Within PBEsol ΔSCF on r2SCAN geometries, the As_Si–C_Si complex in 4H-silicon carbide (4H polytype, charge +1, on the Si site with 4 C at 1.88 to 1.89 Å, atom: Si with 4 C at 1.86 to 1.95 Å, 3.1 Å from the defect) (remark: such values missed their lab check; the frozen core may make Si's shifts 10 to 20% too large) is found to have a silicon 2p core-electron binding energy minus its value at the same site in the defect-free lattice of 0.45 eV and a Si 2p core-level shift with respect to the site-averaged pristine bulk value of 0.43 eV.